First-principles data

VTa2NbC4 (Pmm2) (-2.25% uniaxial strain along [100], other dimensions held) was studied in r2SCAN meta-GGA, where its calculated Eg equals 0.00 eV.
SnAl2Zr (Pmm2, #25) was studied in MS2, where its calculated Eg equals 0.00 eV.
Within HSE06@PBE, Zr2HfO6 (C2, #5) (ε_[001] = -3%, uniaxial) is found to have a calculated Eg of 6.07 eV.
Within PBE0@PBE, AlGa4InN6 (P3m1, #156) is found to have a calculated Eg of 2.87 eV.
LiCoOS (R3m) (at 8 GPa) was studied in DFT (PBEsol), where its calculated Eg equals 0.63 eV.
stannite GaZn2CuS4 (+1.5% [001] uniaxial strain, lateral dimensions fixed) was studied in SCAN, where its calculated Eg equals 1.68 eV.
Within RPBE, V2Nb3N5 (C2/m, #12) (remark: not the ground state) is found to have a calculated Eg of 0.00 eV.
VInS2Se2 (Cm, #8) (ε_[001] = +2.25%, uniaxial) was studied in DFT-LDA, where its calculated Eg equals 0.00 eV.